DFT results

[r²SCAN] CrO4Pd (space group Cmmm), temperature: 300 K: median heat-carrier MFP = 55 nm, median group velocity vg of the heat carriers = 4.2 km/s, κ-weighted median phonon relaxation time = 12 ps